{"formula": "Sc3TlB", "sg": "Pm-3m", "xc": "r²SCAN", "CIELAB lightness": 73, "CIE 1976 a* coordinate": -11, "b* coordinate in CIELAB colour space": 4, "CIELAB chroma C*": 12}